At the LAK on r²SCAN geometries level, an O atom (bonded to 3 In and 1 Zn; 3.99 Å from the defect) at interstitial H (charge +1; as a hydroxyl; nearest metals Zn at 2.4 Å, In at 2.5 Å, Ga at 2.6 Å, Ga at 2.9 Å and In at 2.9 Å) in amorphous InGaZnO_x (In/Ga/Zn molar ratio 3/1/2) (remark: such values missed their lab check; a learned potential made the glass; includes a lasting rearrangement of the glass) shows a ¹⁷O NMR quadrupolar coupling parameter C_Q of -1.50 MHz. At the r²SCAN with semicore states level, an O atom (bonded to 3 Ga at 1.88 to 1.95 Å) in a-GaZnO (Ga:Zn = 2:1) (defect-free, quenched sample 1) (remark: such values missed their lab check; a learned potential made the glass) shows a ¹⁷O NMR quadrupolar coupling parameter C_Q of 6.76 MHz. According to r2SCAN, an O atom (bonded to 3 In and 1 Zn; 3.73 Å from the defect) at interstitial H (charge -1; as H on metal; nearest metals Zn at 1.7 Å, In at 1.7 Å, Zn at 2.5 Å, In at 3.1 Å and In at 3.3 Å) in amorphous In-Ga-Zn oxide (In:Ga:Zn = 5:1:3) (remark: such values missed their lab check; a learned potential made the glass; usually not the lowest form at this charge) has a ¹⁷O NMR quadrupolar coupling parameter C_Q of 3.21 MHz and an electric field gradient asymmetry parameter of 0.51. At the LAK on r²SCAN geometries level, an O atom (bonded to 1 In, 1 Ga and 2 Zn; 2.95 Å from the defect) at interstitial H (charge -1; as H on metal; nearest metals Ga at 1.7 Å, Zn at 1.8 Å, Ga at 3.1 Å, In at 3.4 Å and In at 3.5 Å) in low-density amorphous InGaZnO<sub>4</sub> (4.75 g/cm³) (remark: such values missed their lab check; a learned potential made the glass; usually not the lowest form at this charge) shows a ¹⁷O NMR quadrupolar coupling parameter C_Q of 2.49 MHz. According to HSE06 on r²SCAN geometries, an O atom (bonded to 1 In and 3 Zn; 3.83 Å from the defect) at interstitial H (charge +1; as a hydroxyl; nearest metals Zn at 2.6 Å, In at 2.7 Å, In at 2.7 Å, In at 2.9 Å and Zn at 2.9 Å) in amorphous InGaZnO_x (In/Ga/Zn molar ratio 5/1/6) (remark: such values missed their lab check; a learned potential made the glass) has a ¹⁷O NMR quadrupolar coupling parameter C_Q of 3.85 MHz. According to r²SCAN with semicore states, an O atom (bonded to 1 In and 2 Ga at 1.84 to 2.15 Å) in amorphous InGaZnO_x (In/Ga/Zn molar ratio 1/3/2) (defect-free, quenched sample 3) (remark: such values missed their lab check; a learned potential made the glass) has a ¹⁷O NMR quadrupolar coupling parameter C_Q of 5.20 MHz. At the r2SCAN level, an O atom (bonded to 2 In and 2 Zn; 3.05 Å from the defect) at an O vacancy holding one H (charge +1; as H on metal; the missing O was bonded to 2 In and 2 Zn; nearest metals In at 2.1 Å, Zn at 2.2 Å, Zn at 2.6 Å, In at 2.6 Å and Zn at 3.3 Å) in a-InZnO (In:Zn = 2:1) (remark: such values missed their lab check; a learned potential made the glass) shows a ¹⁷O NMR quadrupolar coupling parameter C_Q of 2.65 MHz and an electric field gradient asymmetry parameter of 0.09. At the r2SCAN level, an O atom (bonded to 1 In and 3 Zn at 1.95 to 2.40 Å) in amorphous InGaZnO_x (In/Ga/Zn molar ratio 2/1/2) (defect-free, quenched sample 2) (remark: such values missed their lab check; a learned potential made the glass) shows a ¹⁷O NMR quadrupolar coupling parameter C_Q of 2.59 MHz and an electric field gradient asymmetry parameter of 0.69. According to HSE06 on r²SCAN geometries, an O atom (bonded to 1 Ga and 2 Zn; 3.10 Å from the defect) at an O vacancy holding one H (charge +1; as H on metal; the missing O was bonded to 2 In and 2 Zn; nearest metals Zn at 1.8 Å, Zn at 1.9 Å, In at 2.0 Å, In at 2.6 Å and In at 3.7 Å) in amorphous InGaZnO_x (In/Ga/Zn molar ratio 4/2/3) (remark: such values missed their lab check; a learned potential made the glass) has a ¹⁷O NMR quadrupolar coupling parameter C_Q of 5.05 MHz. According to HSE06 on r²SCAN geometries, an O atom (bonded to 3 In and 2 Zn; 3.43 Å from the defect) at an O vacancy holding two H (charge +2; as one H on metal and a hydroxyl; the missing O was bonded to 2 In and 2 Zn; nearest metals Zn at 2.0 Å, In at 2.1 Å, In at 2.6 Å, Zn at 3.0 Å and Zn at 3.0 Å) in a-InZnO (In:Zn = 1:2) (remark: such values missed their lab check; a learned potential made the glass) has a ¹⁷O NMR quadrupolar coupling parameter C_Q of -1.60 MHz. At the r2SCAN level, an O atom (bonded to 3 In and 1 Zn; 3.30 Å from the defect) at an O vacancy (charge 0; the missing O was bonded to 1 In and 2 Zn; nearest metals In at 1.2 Å, Zn at 2.3 Å, Zn at 2.4 Å, In at 3.0 Å and Zn at 3.1 Å) in amorphous In-Ga-Zn oxide (In:Ga:Zn = 2:1:3) (remark: such values missed their lab check; a learned potential made the glass; includes a lasting rearrangement of the glass) shows a ¹⁷O NMR quadrupolar coupling parameter C_Q of 5.33 MHz and an electric field gradient asymmetry parameter of 0.31. According to r2SCAN, an O atom (neighbours Ga at 1.92 Å (which has 5 O), In at 2.02 Å (5 O), In at 2.03 Å (6 O); 3.75 Å from the defect) at an O vacancy (charge 0; the missing O was bonded to 2 In, 1 Ga and 1 Zn; nearest metals Zn at 1.4 Å, In at 2.3 Å, In at 2.4 Å, Ga at 2.4 Å and Zn at 3.5 Å) in amorphous InGaZnO_x (In/Ga/Zn molar ratio 2/1/1) (remark: such values missed their lab check; a learned potential made the glass; it may ionize in a larger cell) has a ¹⁷O NMR quadrupolar coupling parameter C_Q of 4.74 MHz and an electric field gradient asymmetry parameter of 0.53. According to LAK on r²SCAN geometries, an O atom (bonded to 3 In at 2.10 to 2.14 Å) (the higher in coupling of 2 such) in amorphous InGaZnO_x (In/Ga/Zn molar ratio 3/1/1) (defect-free, quenched sample 3) (remark: such values missed their lab check; a learned potential made the glass) has a ¹⁷O NMR quadrupolar coupling parameter C_Q of 4.79 MHz. At the LAK on r²SCAN geometries level, an O atom (bonded to 2 In and 2 Ga; to 1 In and 2 Ga without the defect; 2.60 Å from the defect) at interstitial H (charge +1; as a hydroxyl; nearest metals In at 2.6 Å, Ga at 2.8 Å, In at 2.8 Å, Ga at 3.0 Å and Ga at 3.0 Å) in a-InGaO (In:Ga = 1:1) (remark: such values missed their lab check; a learned potential made the glass) shows a ¹⁷O NMR quadrupolar coupling parameter C_Q of 3.77 MHz. According to HSE06 on r²SCAN geometries, an O atom (bonded to 3 In; 3.14 Å from the defect) at an O vacancy (charge 0; the missing O was bonded to 2 In and 1 Ga; nearest metals In at 1.7 Å, In at 1.8 Å, Ga at 2.4 Å, In at 3.0 Å and Ga at 3.4 Å) in amorphous InGaZnO_x (In/Ga/Zn molar ratio 3/2/1) (remark: such values missed their lab check; a learned potential made the glass; the sign means little, as η is near 1) has a ¹⁷O NMR quadrupolar coupling parameter C_Q of 5.02 MHz. At the HSE06 on r²SCAN geometries level, an O atom (neighbours Ga at 1.88 Å (which has 5 O), Zn at 2.00 Å (4 O), In at 2.11 Å (5 O); 2.81 Å from the defect) at interstitial H (charge -1; as H on metal; nearest metals Zn at 1.7 Å, In at 1.9 Å, Zn at 2.8 Å, Zn at 2.9 Å and Zn at 3.2 Å) in amorphous InGaZnO_x (In/Ga/Zn molar ratio 1/3/6) (remark: such values missed their lab check; a learned potential made the glass; usually not the lowest form at this charge; the sign means little, as η is near 1) shows a ¹⁷O NMR quadrupolar coupling parameter C_Q of 4.20 MHz and an electric field gradient asymmetry parameter of 0.96. According to r²SCAN with semicore states, an O atom (bonded to 2 In and 2 Zn at 1.98 to 2.29 Å) in a-InZnO (In:Zn = 1:3) (defect-free, quenched sample 4) (remark: such values missed their lab check; a learned potential made the glass) has a ¹⁷O NMR quadrupolar coupling parameter C_Q of 2.99 MHz. At the r²SCAN with semicore states level, an O atom (bonded to 1 Ga and 3 Zn at 1.81 to 2.06 Å) in a-GaZnO (Ga:Zn = 1:5) (defect-free, quenched sample 1) (remark: such values missed their lab check; a learned potential made the glass) shows a ¹⁷O NMR quadrupolar coupling parameter C_Q of 3.89 MHz. At the HSE06 on r²SCAN geometries level, an O atom (bonded to 3 Ga; 2.61 Å from the defect) at interstitial H (charge +1; as a hydroxyl; nearest metals Ga at 2.3 Å, Zn at 2.4 Å, Ga at 2.5 Å, Zn at 2.7 Å and Ga at 2.9 Å) in amorphous In-Ga-Zn oxide (In:Ga:Zn = 1:2:1) (remark: such values missed their lab check; a learned potential made the glass) shows a ¹⁷O NMR quadrupolar coupling parameter C_Q of 6.14 MHz. At the LAK on r²SCAN geometries level, an O atom (bonded to 1 In and 2 Ga at 1.83 to 2.32 Å) in amorphous InGaZnO_x (In/Ga/Zn molar ratio 2/2/1) (defect-free, quenched sample 1) (remark: such values missed their lab check; a learned potential made the glass) shows a ¹⁷O NMR quadrupolar coupling parameter C_Q of 4.74 MHz. At the LAK on r²SCAN geometries level, an O atom (bonded to 1 In, 1 Ga and 2 Zn; 3.41 Å from the defect) at interstitial H (charge -1; as a hydroxyl; nearest metals Zn at 2.6 Å, Zn at 2.6 Å, Ga at 2.6 Å, Ga at 2.6 Å and In at 2.9 Å) in amorphous InGaZnO_x (In/Ga/Zn molar ratio 1/1/2) (remark: such values missed their lab check; a learned potential made the glass; metals trap two of the electrons, and in HSE06 such forms are almost never as stable as charge +1; includes a lasting rearrangement of the glass) shows a ¹⁷O NMR quadrupolar coupling parameter C_Q of 3.62 MHz. At the LAK on r²SCAN geometries level, an O atom (bonded to 2 Ga and 2 Zn; to 2 Ga and 1 Zn without the defect; 3.15 Å from the defect) at an O vacancy (charge 0; the missing O was bonded to 2 Ga and 1 Zn; nearest metals Ga at 1.6 Å, Ga at 1.6 Å, Zn at 2.9 Å, Zn at 3.4 Å and Zn at 3.4 Å) in a-GaZnO (Ga:Zn = 1:2) (remark: such values missed their lab check; a learned potential made the glass; includes a lasting rearrangement of the glass) shows a ¹⁷O NMR quadrupolar coupling parameter C_Q of -2.99 MHz. According to HSE06 on r²SCAN geometries, an O atom (bonded to 3 In; 3.35 Å from the defect) at an O vacancy holding one H (charge -1; as H on metal; the missing O was bonded to 3 In and 1 Ga; nearest metals In at 1.6 Å, In at 1.7 Å, In at 2.5 Å, In at 3.3 Å and In at 3.4 Å) in amorphous InGaZnO_x (In/Ga/Zn molar ratio 4/1/1) (remark: such values missed their lab check; a learned potential made the glass; it may ionize in a larger cell; metals trap two of the electrons, and in HSE06 such forms are almost never as stable as charge +1) has a ¹⁷O NMR quadrupolar coupling parameter C_Q of 5.56 MHz. At the r2SCAN level, an O atom (of a hydroxyl; neighbours Zn at 2.13 Å (which has 5 O), In at 2.20 Å (6 O), In at 2.28 Å (5 O); H at 1.003 Å; 1.0 Å from the defect) at interstitial H (charge +1; as a hydroxyl; nearest metals Zn at 2.4 Å, In at 2.6 Å, Ga at 2.6 Å, In at 2.7 Å and In at 2.8 Å) in amorphous In-Ga-Zn oxide (In:Ga:Zn = 10:1:1) (remark: such values missed their lab check; a learned potential made the glass) shows a ¹⁷O NMR quadrupolar coupling parameter C_Q of -3.69 MHz and an electric field gradient asymmetry parameter of 0.66. At the r²SCAN with semicore states level, an O atom (bonded to 4 In at 2.06 to 2.45 Å) (the lower in coupling of 2 such) in amorphous In<sub>2</sub>O<sub>3</sub> (defect-free, quenched sample 2) (remark: such values missed their lab check; a learned potential made the glass) shows a ¹⁷O NMR quadrupolar coupling parameter C_Q of 1.32 MHz. At the LAK on r²SCAN geometries level, an O atom (neighbours Ga at 1.94 Å (which has 5 O), Ga at 1.95 Å (5 O), Ga at 2.15 Å (5 O), In at 2.18 Å (5 O); 2.49 Å from the defect) at an O vacancy (charge 0; the missing O was bonded to 1 In and 2 Ga; nearest metals Ga at 1.5 Å, Ga at 1.5 Å, In at 2.3 Å, Ga at 2.7 Å and Ga at 3.5 Å) in amorphous InGaZnO_x (In/Ga/Zn molar ratio 2/3/1) (remark: such values missed their lab check; a learned potential made the glass) shows a ¹⁷O NMR quadrupolar coupling parameter C_Q of 3.72 MHz and an electric field gradient asymmetry parameter of 0.44. At the LAK on r²SCAN geometries level, an O atom (bonded to 3 Ga at 1.80 to 1.94 Å) in a-InGaO (In:Ga = 1:5) (defect-free, quenched sample 2) (remark: such values missed their lab check; a learned potential made the glass) shows a ¹⁷O NMR quadrupolar coupling parameter C_Q of 4.65 MHz. According to HSE06 on r²SCAN geometries, an O atom (bonded to 3 In and 1 Ga; 2.95 Å from the defect) at an O vacancy (charge +2; the missing O was bonded to 2 In and 1 Ga; nearest metals Ga at 1.8 Å, In at 2.5 Å, In at 2.6 Å, In at 2.9 Å and In at 3.4 Å) in a-InGaO (In:Ga = 2:1) (remark: such values missed their lab check; a learned potential made the glass; includes a lasting rearrangement of the glass) has a ¹⁷O NMR quadrupolar coupling parameter C_Q of 2.01 MHz. According to LAK on r²SCAN geometries, an O atom (neighbours Ga at 1.89 Å (which has 5 O), Ga at 1.93 Å (5 O), In at 2.05 Å (4 O); 3.0 Å from the defect) at an O vacancy holding two H (charge 0; as two H on metals; the missing O was bonded to 1 In and 2 Ga; nearest metals Ga at 1.9 Å, In at 2.4 Å, In at 3.1 Å, Ga at 3.3 Å and Ga at 3.4 Å) in a-InGaO (In:Ga = 1:2) (remark: such values missed their lab check; a learned potential made the glass; includes a lasting rearrangement of the glass) has a ¹⁷O NMR quadrupolar coupling parameter C_Q of 2.94 MHz and an electric field gradient asymmetry parameter of 0.42.